Simulation summary

r2SCAN+U run on triclinic Ni8Nb15MoO48 (No. 1) finished: shear elastic modulus = 76 GPa, Young's modulus E = 199 GPa
r2SCAN+U run on orthorhombic Mn2Ti3SnO12 (No. 65) finished: shear elastic modulus = 118 GPa, Young's modulus E = 303 GPa
r²SCAN run on NaZr2Nb2Ge2O (P4/nmm) finished: shear elastic modulus = 46 GPa, Young's modulus E = 122 GPa
r²SCAN run on orthorhombic ScHfMo3C5 (No. 31) finished: shear elastic modulus = 179 GPa, Young's modulus E = 446 GPa
r²SCAN run on orthorhombic Sc5Si4 (No. 62) finished: shear elastic modulus = 58 GPa, Young's modulus E = 143 GPa
r2SCAN+rVV10 run on trigonal Cu5C3N (No. 156) finished: shear elastic modulus = 110 GPa, Young's modulus E = 283 GPa
r²SCAN run on trigonal Fe5Si (No. 164) finished: shear elastic modulus = 50 GPa, Young's modulus E = 138 GPa
r2SCAN+rVV10 run on graphite fluoride (CF) (No. 164) finished: shear elastic modulus = 62 GPa, Young's modulus E = 151 GPa
r2SCAN+U run on tetragonal Cu7NiO8 (No. 123) finished: shear elastic modulus = 55 GPa, Young's modulus E = 144 GPa
r²SCAN run on tetragonal CsSc3Ru2Sn (No. 129) finished: shear elastic modulus = 21 GPa, Young's modulus E = 52 GPa
r²SCAN run on orthorhombic YMg2Pd3 (No. 65) finished: shear elastic modulus = 32 GPa, Young's modulus E = 87 GPa
r²SCAN run on tetragonal Ta4VC5 (No. 87) finished: shear elastic modulus = 219 GPa, Young's modulus E = 534 GPa